When substitutional Cr on the Hf site in monoclinic hafnium oxide in P2_1/c (charge -1, spin 3/2, about C1 symmetry, nucleus: Hf with 7 O at 2.04 to 2.24 Å, 3.09 Å from the atom with the most spin) is calculated with r2SCAN on HSE06 geometries (remark: hardly checked against measurements for such a metal; the isotropic part lacks core polarization), the Hf-177 isotropic HFCC is 6.53 MHz and the ¹⁷⁷Hf anisotropic hyperfine parameter b (A∥ = a + 2b) is 0.24 MHz. When substitutional La on the Zr site in ordered Hf0.5Zr0.5O2 in Pc (polar orthorhombic phase, Hf and Zr in alternate (001) planes, charge +1, spin 1, about C1 symmetry, nucleus: Hf with 7 O at 2.02 to 2.27 Å, 7.73 Å from the atom with the most spin) is calculated with PBEsol on HSE06 geometries (remark: a lower, rearranged state exists; the defect's images may have set the spin's place; the isotropic part lacks core polarization), the Hf-177 isotropic HFCC is 4.41 MHz and the ¹⁷⁷Hf anisotropic hyperfine parameter b (A∥ = a + 2b) is 2.60 MHz.